We ran DFT (r2SCAN) on a Si-for-Al substitution paired with a N vacancy (Si(Al)–V(N)) in wurtzite aluminium nitride (P6_3mc) (net spin 1 μB at charge -1 and 0 μB at charge -2, in a metastable form at charge -1) (remark: one charge is never the lowest (negative U); this method missed its lab check) and found that its transition level above valence band (-1/-2) is 4.03 eV and its transition level below conduction band (-1/-2) is 0.88 eV.
When vacancy-mediated Sb diffusion in niobium disilicide (NbSi2) (P6_222) (on Si's site, paired with a vacancy of Si, rich limits set by the pure elements or spontaneous vacancies, ignoring other compounds) is calculated with RPBE on r2SCAN geometries (remark: the same calculation in r2SCAN missed its lab check; diffusion in real samples may be far faster), the activation energy of diffusion with equilibrium vacancies (Nb-rich) is 2.01 eV and the activation energy of diffusion with equilibrium vacancies (Si-rich) is 2.80 eV.
We ran HSE06+D3(BJ)//r2SCAN+rVV10 on an isolated Re adatom on the fully condensed, siloxane-capped α-quartz SiO2(0001) surface (remark: the same calculation in r2SCAN+rVV10 missed its lab check on metal adatoms; the adatom is metastable, as it's lower once it enters or rearranges the surface) and found that its adsorption energy from the free atom (negative if bound) is -0.350 eV.
We ran harmonic transition-state theory on optB88-vdW//rev-vdW-DF2 on CH3CH2I* → CH3CHI* + H* on Ru(0001) precovered with 9.8 O/nm² (1.02 nm² cell) (remark: the same calculation in rev-vdW-DF2 missed its lab check on clean surfaces' barriers; the layer rearranges into a higher form than its reference, and a lower one may exist; any barrier to entering the layer is left out) and found that its log10 of the reaction probability per collision from the gas (300 °C, if the layer doesn't block it) is -5.2.
When the reaction Si-O + HBr → Si-Br + H-O of one molecule with one Si-O bond in Si28B6P4O75 model of BPSG with three B and two P for every 14 Si (at one 1.62 Å bond picked for a low transition state, with the attacked Si bonded to 4 O, and the leaving O to 1 B and 1 Si at an angle of 123° to the bond) is calculated with r2SCAN+rVV10 (remark: barely checked against measurements; the glass is a bond-switching model; probably about 0.2 eV too low, to judge by coupled cluster on molecules; a higher saddle may lie on the way), the transition-state energy (relative to the free gas and the empty glass) is 0.71 eV and the activation barrier (from the molecule's lowest state beside the bond) is 1.05 eV.
We ran RPBE on r2SCAN geometries on beryllium interstitial in amorphous Ru50Zr50 (relaxed from the largest voids, mean over sites) (remark: not checked against measurements; a learned potential made the glass; some hops end in hardly any well) and found that its solution energy at the easiest hop's saddle (against bulk Be) is 0.50 eV.
We ran rev-vdW-DF2//r2SCAN+rVV10 on the etch step *TiBr3 + HBr(g) → *TiBr3-Br + H (on 1 O), where Br is shared with Ti (HBr splitting its H-Br bond; once the site has reacted with 3 HBr) on clean (001) surface of anatase TiO2 (1.28 nm² cell) (remark: not checked against measurements; the surface is metastable, as it has a lower form) and found that its adsorption energy before reaction (negative if bound) is -0.52 eV.
When an O vacancy with added H and NH2 near the interface of SiO2 on Si(001) (model 2) (0.8 Å into the Si from interface 1) is calculated with HISS (remark: one site in one model; a lower structure may be missing; the same calculation in HSE06 missed its lab check), the transition level above valence band of Si (+2/0) is 0.38 eV.